Simulation summary

DFT (r2SCAN) predicts that As1 Nb2 Ta1 [I-4] has a states at the Fermi level of 0.54 per eV per atom. DFT (r2SCAN) predicts that LaMgAg4 [F-43m] has a states at the Fermi level of 0.49 per eV per atom. DFT (r2SCAN) predicts that La6MgCo3 [Cmc21] has a states at the Fermi level of 0.78 per eV per atom. DFT (r2SCAN) predicts that As1 Se3 Si2 Y6 [C2/m] has a states at the Fermi level of 0.18 per eV per atom. DFT (r2SCAN) predicts that Ba3 Ca2 Sr7 [P2/m] has a states at the Fermi level of 0.83 per eV per atom. DFT (r2SCAN) gives Al1 Ga1 Mg1 Zr1 [Pmmm] a states at the Fermi level of 0.26 per eV per atom. DFT (r2SCAN) gives Ca5 Mg1 [Cmmm] a states at the Fermi level of 1.07 per eV per atom. DFT (r2SCAN) gives YPtCrO6 [P-31c] a states at the Fermi level of 0.40 per eV per atom.